First-principles data

formula	case	theory	remark	Arrhenius activation energy of the reaction from the adsorbed state (250 °C) [eV]	log10 of the prefactor of the reaction from the adsorbed state in s⁻¹ (250 °C)	log10 of the rate constant of the reaction from the adsorbed state in s⁻¹ (250 °C)	log10 of the reverse rate constant in s⁻¹ (250 °C)	log10 of the reaction probability per collision (250 °C)
amorphous SiO2 with 4.1 OH per nm²	reaction [C4H10O3P]* + Mo(CO)6 → [C4H10O3P]Mo(CO)5* + CO at a full inhibitor layer of butylphosphonic acid (bound by BuPO3H2 + OH* → PC4H10O3* + H2O; 3.4 per nm²), less one molecule per cell,, 1.45 nm² cell, gas at 10 Pa	transition-state theory on r2SCAN+rVV10	not checked against measurements; an unconfirmed saddle; one patch of a glass that a learned potential made; the slab has a lower form; with estimated vibrations	1.23	12.4	0.5	7.3	-8.7